Calculations on MgZn2O3 (I-4m2) (+2% biaxial strain in the (100) plane) with rigid-ion Morse (force field) yield an average volume per atom of 12 Å³ per atom.